| compound | symmetry | system | method | result |
|---|---|---|---|---|
| CrHfF6 | I4/mmm | (110) surface | r²SCAN | surface energy σ 0.4 J/m2 |
| AuIn2Bi | P-3m1 | - | r2SCAN+rVV10 | theoretical density 10.06 g/cm³; signed distance to the hull of all other phases (positive above) 70 meV/atom; cohesive energy per atom 3.06 eV atom⁻¹; DOS at E$_F$ 0.36 per eV per atom |
| BeSiN$_2$ | R$\bar{3}$m | - | r²SCAN | bulk modulus K 289 GPa |
| Y2SbS3 | P-3m1 | - | r2SCAN+rVV10 | first-step mass loss due to S release 12.2 % |
| SrRu$_2$Si (strontium ruthenium silicide) | P2$_1$/m | - | r²SCAN | enthalpy of formation -0.4 eV atom⁻¹ |
| Hf$_3$Te (hafnium telluride) | C2/m | - | r²SCAN | enthalpy of formation -0.3 eV atom⁻¹ |
| Mg$_2$Ti(CN$_2$)N$_2$ | R$\bar{3}$m | - | r2SCAN+rVV10 | theoretical density 3.38 g/cm³; signed distance to the hull of all other phases (positive above) 152 meV/atom; cohesive energy per atom 5.49 eV atom⁻¹ |
| CsK$_6$NaGe$_6$Si$_2$ | Pa$\bar{3}$ | - | HSEsol | enthalpy of formation -0.2 eV atom⁻¹ |